Calculated properties

[PBEsol] Rh3Al (space group Pm-3m): D_calc = 10.31 g/cm³, average nearest-neighbor distance = 2.674 angstrom, length of lattice vector a = 3.781 angstrom, average of the 12 shortest interatomic distances from the Al site = 2.674 angstrom [experimental value: a = 3.808 Å (Cu3Au type); Rh3Al (phase not stated): density = 10.089 g/cm³ (X-ray)]
[r2SCAN] ordered Sn0.5Si0.5P (space group I-42d): D_calc = 3.993 g/cm³, average nearest-neighbor distance = 2.403 angstrom, length of lattice vector a = 6.556 angstrom, unit cell dimension c = 8.079 angstrom, average of the 4 shortest interatomic distances from the Sn site = 2.857 angstrom